Calculated properties

Compound & Space group & Case & Method & Remark & Result & measured \\
\hline
orthorhombic NbO8Ta2W & Imm2 & - & rev-vdW-DF2+U & - & D(E) averaged from about 0.4 eV below to about 0.4 eV above E_F 0.394 states/eV per atom & - \\
trigonal ordered In0.5Al0.5P & P3m1 & (11-20) face, t_film = 14.0 Å & DFT-PBEsol & - & average nearest-neighbor distance 2.395 Å; vertical distance between the film's topmost and bottommost nuclei 12.69 Å; minimum interatomic distance 2.316 Å & - \\
monoclinic ordered Hf0.5Zr0.5O2 & P21/m & neutral point defect V_{Zr}, 24-atom supercell, referenced to the pure elements & RPBE & doubtful: it includes the strain energy of another functional's geometry & E_form 15.51 eV & - \\
Cd3S2Se & P3m1 & neutral S vacancy (site 1 of 4), 36-atom cell, from the pure elements & PET-OMat-S (machine-learned potential) & - & E_form 2.72 eV & - \\
Y2O3 & R-3c & (0001) surface, 7.6 Å film & optB86b-vdW & doubtful: it includes the strain energy of another functional's geometry & surface energy per unit area 1.65 J m-2 & Y2O3 (cubic, Ia-3): mean surface energy 1.66 J/m² (surface enthalpy) \\
rhombohedral C2NbZr & R-3m & - & DFT-PBE & - & D(E) averaged from about 0.2 eV below to about 0.2 eV above E_F 0.312 states/eV per atom; ⟨v_F⟩ 6.402 10⁵ m/s & - \\
Ga2TeSe & Cm & sheet, 2 layers & r²SCAN+D3(BJ) & doubtful & conduction band minimum below the vacuum level 3.76 eV & - \\
cubic H2Lu & - & (110) face, t_film = 10.6 Å & MACE-MPA-0 (machine-learned potential) & - & surface energy per unit area 1.13 J m-2 & - \\
LiO2Ti & - & thin (001)-oriented layer, ~8 Å thick & DFT-PBEsol & - & computed band gap 0.00 eV & - \\
SnSiO4 & P21212 & (010) surface, 7.4 Å film & DFT-PBEsol & - & conduction band minimum below the vacuum level 5.39 eV & - \\
monoclinic AlAuC2N4 & C2/m & - & DFT-HSE06 & - & computed minimum direct band gap 3.876 eV & - \\
hexagonal CoRh & P63/mmc & (10-10) face, t_film = 4.5 Å & DFT-PBEsol & - & D(E) averaged from about 0.2 eV below to about 0.2 eV above E_F 1.405 states/eV per atom; spin polarization ratio near the Fermi energy -33.47 %; maximum local spin moment 1.911 μB & - \\